Q: What does DFT-PBEsol give for rhombohedral ordered ZnS0.5Te0.5 (No. 160) (+2.25% biaxial strain in (0001), no Poisson relaxation)?
A: The average nearest-neighbor distance is 2.428 Å, the shortest bond length from S to its first coordination sphere is 2.324 Å and the distance from sulfur to the furthest atom in its first coordination sphere is 2.471 Å.

Task: estimate the DFT-PBEsol result for rhombohedral NaPCO (No. 160) (remark: doubtful).
Answer: average nearest-neighbor distance 1.667 Å, lattice parameter a 4.233 Å and unit-cell edge length c 16.04 Å

Task: estimate the DFT-PBEsol result for tetragonal Nb2HfN3 (No. 139) (same cell size and shape as HfZr2N3).
Answer: average nearest-neighbor distance 2.205 Å and ⟨d⟩ from the Nb site to its 6 NNs 2.287 Å

Q: What does DFT-PBEsol give for trigonal NiCuRu2 (No. 156) (same cell size and shape as Ru2IrNi)?
A: The average nearest-neighbor distance is 2.556 Å and the ⟨d⟩ from the Cu site to its 12 NNs is 2.647 Å.

Q: What does DFT-PBEsol give for antifluorite Mg2Si (under uniaxial strain of -2.25% in the [110] direction, other dimensions fixed)?
A: The average nearest-neighbor distance is 2.701 Å, the shortest bond length from Mg to its first coordination sphere is 2.701 Å and the distance from magnesium to the furthest atom in its first coordination sphere is 2.732 Å.

Task: estimate the DFT-PBEsol result for tetragonal Al3P2As (No. 119) (same cell size and shape as Ga3P2As).
Answer: average nearest-neighbor distance 2.376 Å and ⟨d⟩ from the Al site to its 4 NNs 2.386 Å

Q: What does DFT-PBEsol give for zinc-blende CdTe (No. 216) (+3% biaxial strain in (001), no Poisson relaxation)?
A: The average nearest-neighbor distance is 2.868 Å, the shortest bond length from Te to its first coordination sphere is 2.868 Å and the distance from tellurium to the furthest atom in its first coordination sphere is 2.868 Å.

Q: What does DFT-r2SCAN give for tetragonal GaAl2N3 (No. 139) (same cell size and shape as Sc2GaN3)?
A: The average nearest-neighbor distance is 2.148 Å and the ⟨d⟩ from the Al site to its 6 NNs is 2.208 Å.

Task: estimate the DFT-PBEsol result for cubic KBr (No. 225) (same cell size and shape as KCl).
Answer: average nearest-neighbor distance 3.112 Å and ⟨d⟩ from the Br site to its 6 NNs 3.112 Å

Q: What does DFT-PBEsol give for tetragonal Al3NiPtCo (No. 99) (same cell size and shape as IrPtNiAl3)?
A: The average nearest-neighbor distance is 2.544 Å and the ⟨d⟩ from the Co site to its 14 NNs is 2.699 Å.

Task: estimate the DFT-PBEsol result for CaNi2P2 (I4/mmm) (on the lattice of CaNi2Si2).
Answer: average nearest-neighbor distance 2.445 Å and ⟨d⟩ from the P site to its 5 NNs 2.326 Å

Q: What does DFT-PBEsol give for MoSi2-type Al2Os (+1% biaxial strain in (110), no Poisson relaxation)?
A: The average nearest-neighbor distance is 2.607 Å, the shortest bond length from Os to its first coordination sphere is 2.607 Å and the distance from osmium to the furthest atom in its first coordination sphere is 3.172 Å.

Q: What does DFT-PBEsol give for alpha-alane (AlH3) (+1.5% biaxial strain in (0001), no Poisson relaxation)?
A: The average nearest-neighbor distance is 1.729 Å, the shortest bond length from Al to its first coordination sphere is 1.729 Å and the distance from aluminum to the furthest atom in its first coordination sphere is 1.729 Å.

Q: What does DFT-PBEsol give for tetragonal GaAlNa (No. 129) (same cell size and shape as NaAlSi)?
A: The average nearest-neighbor distance is 2.767 Å and the ⟨d⟩ from the Ga site to its 4 NNs is 2.647 Å.

Task: estimate the DFT-r2SCAN result for ZrTe (P-6m2) (+2.4% uniaxial strain along [0001], other dimensions held).
Answer: average nearest-neighbor distance 2.958 Å, shortest bond length from Te to its first coordination sphere 2.958 Å and distance from tellurium to the furthest atom in its first coordination sphere 2.958 Å

Task: estimate the DFT-r2SCAN result for hexagonal ReC2 (No. 194) (same cell size and shape as ReB2).
Answer: average nearest-neighbor distance 1.985 Å and ⟨d⟩ from the C site to its 3 NNs 1.868 Å

Q: What does DFT-PBEsol give for tetragonal Al4Ag (No. 139) (same cell size and shape as CuAl4)?
A: The average nearest-neighbor distance is 2.735 Å and the ⟨d⟩ from the Ag site to its 12 NNs is 2.763 Å.

Q: What does DFT-r2SCAN give for rhombohedral TiBaO3 (+1.5% biaxial strain in (0001), no Poisson relaxation)?
A: The average nearest-neighbor distance is 2.061 Å, the shortest bond length from O to its first coordination sphere is 1.879 Å and the distance from oxygen to the furthest atom in its first coordination sphere is 1.879 Å.

Q: What does DFT-PBEsol give for tetragonal AlNi (No. 123) (same cell size and shape as TiAl)?
A: The average nearest-neighbor distance is 2.797 Å and the ⟨d⟩ from the Ni site to its 12 NNs is 2.815 Å.

Task: estimate the DFT-PBEsol result for rocksaline MoMgN2 (+2% biaxial strain in (0001), no Poisson relaxation).
Answer: average nearest-neighbor distance 2.143 Å, shortest bond length from Mo to its first coordination sphere 2.131 Å and distance from molybdenum to the furthest atom in its first coordination sphere 2.131 Å

Task: estimate the DFT-r2SCAN result for TaHfWC3 (I4mm) (on the lattice of TaNbWC3).
Answer: average nearest-neighbor distance 2.207 Å and ⟨d⟩ from the Hf site to its 6 NNs 2.231 Å

Q: What does DFT-PBEsol give for tetragonal TiNbN2 (No. 129) (same cell size and shape as HfTiN2)?
A: The average nearest-neighbor distance is 2.139 Å and the ⟨d⟩ from the Nb site to its 6 NNs is 2.207 Å.

Task: estimate the DFT-PBEsol result for cubic SrSe (No. 225) (same cell size and shape as BaSe).
Answer: average nearest-neighbor distance 3.279 Å and ⟨d⟩ from the Sr site to its 6 NNs 3.279 Å

Task: estimate the DFT-PBEsol result for YPt2 (Fd-3m) (on the lattice of YIr2).
Answer: average nearest-neighbor distance 2.802 Å and ⟨d⟩ from the Pt site to its 6 NNs 2.649 Å